Formula & Space group & System & Method & Surface formation energy [J/m^2] \\
\hline
Nb3S4 & P-1 & (011) surface & r2SCAN+rVV10 & 0.66 \\
(211)-oriented La$_{2}$CdSe$_{4}$ surface & I$\bar{4}$2d & - & r2SCAN+rVV10 & 0.65 \\